Calculated properties

Formula, Case, Functional, Remark, Result
bare Ru(0001), "reaction [C6H6N]* + Hf(MeCp)2Me2 → Me* + [C6H6N]Hf(MeCp)2Me* (Hf(MeCp)2Me2 = dimethylbis(methylcyclopentadienyl)hafnium) at a full inhibitor layer of aniline (bound by aniline → C6H6N* + ½ H2; 1.9 per nm²), less one molecule per cell,, 1.57 nm² cell", optB88-vdW//r2SCAN+rVV10, "not checked against measurements; from a constrained structure, not a true saddle; the true top may be higher", transition-state energy (relative to the separated reactants) -1.07 eV
a-HfO2 (6.7 OH/nm²), "reaction O-H* + Hf(NMe2)4 → O-Hf(NMe2)3* + HNMe2 (Hf(NMe2)4 = tetrakis(dimethylamido)hafnium) at a full inhibitor layer of isopropanol (bound by iPrOH + OH* → C3H7O* + H2O; 5.0 per nm²), cell footprint 1.19 nm²", HSE06-D3(BJ)//r2SCAN+rVV10, "not checked against measurements; from a constrained structure, not a true saddle; one patch of a glass that a learned potential made", "transition-state energy (relative to the separated reactants) 3.59 eV; activation barrier (from the adsorbed state) 4.36 eV; shift of the transition-state energy by the inhibitor (inhibited less uninhibited surface, each at its best site) 5.64 eV"
bare W(110) surface, "reaction MoF6 → MoF5* + F* at a full inhibitor layer of butanal (bound by butanal → C4H7O* + ½ H2; 4.0 per nm²), cell footprint 1.48 nm²", r2SCAN+rVV10, not checked against measurements, reaction energy (from the separated reactants to the adsorbed products) -1.74 eV
bare Cu(111) surface, "reaction [C8H17O3P]H* + Hf(NMe2)4 → [C8H17O3P]Hf(NMe2)3* + HNMe2 (Hf(NMe2)4 = tetrakis(dimethylamido)hafnium) at a full inhibitor layer of octylphosphonic acid (bound by OctPO3H2 → PC8H18O3* + ½ H2; 5.4 per nm²), less one molecule per cell,, cell footprint 1.48 nm²", r2SCAN+rVV10, "not checked against measurements; from a constrained structure, not a true saddle; the reference layer relaxed to a lower form", transition-state energy (relative to the separated reactants) 3.45 eV; activation barrier (from the adsorbed state) 3.98 eV
clean TiN (100) facet, "reaction [C2H6N]* + Ru(acac)2(CO)2 → [C2H6N]Ru(acac)2(CO)* + CO (Ru(acac)2(CO)2 = bis(acetylacetonato)dicarbonylruthenium) at a full inhibitor layer of bis(dimethylamino)dimethylsilane (bound by SiMe2(NMe2)2 → SiC4H12N* + C2H6N*; 1.1 per nm²), 10 Pa gas pressure, 1.78 nm² cell", transition-state theory on rev-vdW-DF2//r2SCAN+rVV10, "not checked against measurements; a structure isn't fully relaxed; from a constrained structure, not a true saddle; the true top may be higher; with estimated vibrations", Arrhenius activation energy of the reaction from the adsorbed state (250 °C) 2.59 eV; log10 of the rate constant of the reaction from the adsorbed state in s⁻¹ (250 °C) -11.9; log10 of the reaction probability per collision (250 °C) -24.8
"methylated amorphous SiO2 (a model of SiOCH), with 2.8 Si-CH3 and 1.4 OH per nm², carrying the product of O-H* + Mo(PhEt)2 → O-Mo(PhEt)(PhEt·H)*", "reaction Mo(PhEt)(PhEt·H)* + H2 → MoH(PhEt)* + PhEt·H2, cell footprint 1.45 nm²", r2SCAN+rVV10, not checked against measurements; one patch of a glass that a learned potential made; the precursor's own reaction is doubtful; the slab may have a lower form, reaction energy (from the separated reactants to the adsorbed products) 0.56 eV; reaction energy (from the separated reactants to the separated products) 1.13 eV; desorption energy of the gaseous product 0.57 eV